Simulation summary

According to DFT (r2SCAN), Zr2Mn3Ni (R-3m) has a computed band gap of 0.00 eV.